First-principles data

bare (111)-oriented rhodium surface, surface Rh atom (bonded to 9 Rh, and to O and C of the adsorbate; level with the adsorbate-free surface's top heavy atom) beside reacted W(CO)6 (split into C4O4W (on Rh) and 2 × CO (on Rh)), coverage 1.01 per nm² by RPBE ΔSCF on r²SCAN+rVV10 geometries (remark: its lab check passed, but had no case like this; other products may be lower) → Rh 3d5/2 binding energy (referenced to the Fermi level, calibrated to one measured line) 307.08 eV, rhodium 3d5/2 core-electron binding energy shift (ΔCEBE) from the same level in the substrate -0.14 eV